Compound & Symmetry & Method & Remark & Result \\
\hline
cesium tetrafluoroarsenate(III) (CsAsF$_{4}$) & P2$_{1}$, no. 4 & DD-r²SCANH with spin-orbit coupling & - & calculated bandgap energy 9.01 eV \\
RbNaNb$_{2}$O$_{6}$ & R3m, no. 160 & r²SCAN+rVV10 & - & E$_{form}$ -2.75 eV per atom \\
Li$_{3}$MnOF$_{3}$ & P4/nmm, no. 129 & r2SCAN & - & E$_{form}$ -2.81 eV per atom \\
Ca$_{3}$MgTiN$_{4}$ & Pnna, no. 52 & r2SCAN & - & V/N 14.9 Å³ per atom \\
Sc$_{4}$CS$_{2}$ & Cmmm, no. 65 & r2SCAN & - & mass density 3.29 g cm⁻³; energy above the convex hull of competing phases 39 meV per atom; density of states at the Fermi level 0.46 per eV per atom \\
Li$_{2}$IrH$_{2}$ & I4/mmm, no. 139 & r2SCAN & - & V/N 9.0 Å³ per atom \\
Tm$_{2}$CuNiO$_{6}$ & R3, no. 146 & r2SCAN & 4f moments left out & net spin moment 0.10 Bohr magnetons per atom \\
rocksalt potassium bromide & - & HSE06 & - & net spin moment 0.00 Bohr magnetons per atom \\